First-principles data

r2SCAN+rVV10 run on BiPbAgTe₃ (P3m1, #156) finished: calculated density = 8.14 g/cm3, energy relative to competing phases = 28 meV per atom, cohesive energy per atom = 2.99 eV per atom
DFT-r2SCAN run on zirconium digermanide (Fddd, #70) finished: calculated density = 7.23 g/cm3, energy relative to competing phases = 91 meV per atom, cohesive energy per atom = 5.01 eV per atom, density of states at the Fermi level = 0.32 per eV per atom
r2SCAN+U run on TiFeBiSrO₆ (R3, #146) finished: calculated density = 6.65 g/cm3, energy relative to competing phases = 21 meV per atom
DFT-r2SCAN run on Lu2Co2Al (Immm) finished: calculated density = 9.41 g/cm3, energy relative to competing phases = -1 meV per atom, cohesive energy per atom = 4.68 eV per atom, density of states at the Fermi level = 0.74 per eV per atom
r2SCAN+rVV10 run on MnYSi₂ (Cmcm, #63) finished: calculated density = 4.98 g/cm3, cohesive energy per atom = 5.03 eV per atom, density of states at the Fermi level = 0.272 per eV per atom
DFT-r2SCAN run on Mg₃Y₃N (Fd3̄m, #227) finished: calculated density = 3.73 g/cm3, energy relative to competing phases = 61 meV per atom, cohesive energy per atom = 3.76 eV per atom, density of states at the Fermi level = 0.49 per eV per atom
r2SCAN+rVV10 run on CuInSiTe4 (I-4) finished: calculated density = 5.49 g/cm3, energy relative to competing phases = 19 meV per atom, cohesive energy per atom = 3.29 eV per atom
DFT-r2SCAN run on CdRb₂GeSe₄ (I4̄2m, #121) finished: calculated density = 4.65 g/cm3, energy relative to competing phases = 4 meV per atom, cohesive energy per atom = 3.03 eV per atom